Simulation summary

SrAuIn2Ge (I4mm), -0.5% uniaxial strain along [110]; HSE06; theoretical band gap: 0.00 eV
Co2AlGe2 (P-3m1), (0001) biaxial strain, ε = -1%; PET-OMat-S (machine-learned potential) (remark: without LO-TO splitting); highest optical phonon frequency at Γ: 355 1/cm
zinc-blende indium phosphide; HSE06; theoretical band gap: 1.37 eV [lab value: band gap 1.35 eV (300 K)]
B3 beryllium selenide; r2SCAN; cell parameter a: 5.167 Å; theoretical density: 4.236 g/cm3; average nearest-neighbor distance: 2.237 Å; d_min(Be–first shell): 2.237 Å; longest Be bond length in the first coordination shell: 2.237 Å [lab value: a = 5.13 Å (sphalerite), density 4.315 g/cm³ (sphalerite)]
Cs2TaOI4Br (I4mm); SevenNet-l3i5 (machine-learned potential); lowest Γ-point phonon frequency excluding acoustic modes (imaginary reported as negative): -26.79 1/cm
Ba2RuInO6 (Fm-3m), +0.5% biaxial strain in the (111) plane; r2SCAN (remark: not the ground state); maximum site-projected spin moment: 1.762 μB; strain energy Es: 0.625 meV per atom; average in-plane normal stress (+ tensile, − compressive): 1.438 GPa
CaZn2Ge2 (C2/m); PBEsol; lowest Γ-point phonon frequency excluding acoustic modes (imaginary reported as negative): 26.66 1/cm; λep: 0.357; average distance an electron travels between collisions at room temperature: 10.32 nm
KRbPdH2 (Cmcm); PBEsol; formation enthalpy: -0.23 eV atom⁻¹